Simulation summary

When Cu<sub>4</sub>FeS<sub>4</sub> [I-42m] is calculated with PBEsol+DMFT, the largest persistent d-electron local moment in the paramagnet is 2.734 μ_B and the largest instantaneous d-electron local moment is 2.954 μ_B. When a neutral silicon vacancy defect (v<sub>Si</sub>) in Co<sub>2</sub>MnSi [P4/mmm] (32-atom supercell) is calculated with PBEsol+DMFT, the largest persistent d-electron local moment in the paramagnet is 3.336 μ_B and the largest instantaneous d-electron local moment is 3.532 μ_B.